First-principles data

Task: estimate the LAK result for La3HfSb5 (P63/mcm) (r2SCAN structure) (remark: without dispersion, so weakly bound layers or chains may lie too far apart).
Answer: Sharvin conductance per unit area through the (0001) plane 0.276 ×10¹⁵ S/m², Sharvin conductance per unit area through the (10-10) plane 0.112 ×10¹⁵ S/m², Sharvin conductance per unit area through the (11-20) plane 0.114 ×10¹⁵ S/m² and Sharvin conductance per unit area through the (10-11) plane 0.244 ×10¹⁵ S/m²

Task: estimate the DFT-HSE06 result for fluorine substituting for oxygen in amorphous indium gallium zinc oxide (In:Ga:Zn = 1:4:1) (at an O site with original Ga–O bond lengths of 1.83, 1.87 and 1.97 Å, E<sub>F</sub> at the CBM, referenced to ½F<sub>2</sub> and ½O<sub>2</sub>) (remark: a learned potential made the glass; not checked against measurements; one site in one model).
Answer: energy of formation for charge state +1 -0.06 eV

Q: What does RPBE//rev-vdW-DF2 give for the reaction AlCpI2* → AlCpI* + I* on Al/Rh-terminated RhAl(110) (remark: this method puts whole depositions too far uphill)?
A: The ΔE of reaction with adsorbates at infinite separation is -0.78 eV.

Q: What does r²SCAN-D4//ωB97X-D3(BJ) give for the gas-phase electron-impact dissociative ionization e + TiF(OH) → TiF⁺ + OH + 2e (remark: not checked against measurements)?
A: The thermochemical threshold E<sub>th</sub>(0 K) is 12.31 eV.

Q: What does RPBE + defect scattering theory give for Pt on the Al site (Pt<sub>Al</sub>) in Pt<sub>2</sub>Al<sub>3</sub> (P-3m1) (Al site, Wyckoff position 2d) (remark: not checked against measurements; spin-orbit coupling would change it)?
A: The Δρ<sub>0</sub>,avg/c in the dilute limit is 22.3 μΩ cm per at.%.

Task: estimate the B2GP-PLYP-D3(BJ)//ωB97X-D3(BJ) result for gaseous RuF5⁻ (quintet, anion of: ruthenium pentafluoride) (remark: the singlet is spin-contaminated, so the true gap may differ much; a ground state's spin is unsure).
Answer: ΔE<sub>elec</sub>(singlet − quintet) 0.58 eV

Q: What does PBE0-D3(BJ)//ωB97X-D3(BJ) give for the appearance of H⁺ from gaseous CaH<sub>2</sub> under electron impact (co-products: CaH + 2 e⁻) (remark: not checked against measurements)?
A: The thermochemical threshold E<sub>th</sub>(0 K) is 16.00 eV.

Task: estimate the vdW-DF2 result for Si(nPr)(OMe)3 adsorbed on Ru(0001), with a full layer of H in fcc hollows (non-dissociative adsorption, θ = 0.63 nm⁻²) (remark: not checked against measurements).
Answer: E<sub>ads</sub> (negative for stable adsorption) -0.65 eV